DFT results

DFT (r2SCAN) gives GB diffusion of Cd in fcc Cu, Σ9 (221)[11̄0] symmetric tilt boundary (remark: this method missed its lab check) a migration energy of the substitutional cadmium–copper vacancy complex along [11̄0] of 0.80 eV, a migration energy of the substitutional cadmium–copper vacancy complex along [114̄] of 1.30 eV and a migration activation energy Em of interstitial(cy) Cd parallel to [11̄0] of 0.53 eV.